Calculated properties

According to r2SCAN+rVV10, Ag2SSeSr in I4cm has a band gap pressure coefficient of 27.6 meV/GPa, a calculated band gap volume deformation potential of -1.33 eV, a calculated volume deformation potential of the minimum direct band gap of -1.65 eV and a bulk modulus (K) of 48.1 GPa.

According to r2SCAN, the Mo-Cr compound Mo4Cr3 in I4/mmm has a magnetic moment of 0.0 μB per atom.